First-principles data

[CeF₄(OH)(H₂O)₂]⁻ in aqueous solution, pentagonal bipyramidal, S = 0
functional: ωB97M-V/SMD//B3LYP-D4 with no outer waters
lowest Ce–F bond order (Wiberg): 0.74
WBI_max(Ce–F): 0.81
Wiberg index W_Ce–OH: 0.99
smallest WBI between Ce and a coordinated water molecule: 0.26
highest WBI among the Ce–H2O bonds: 0.27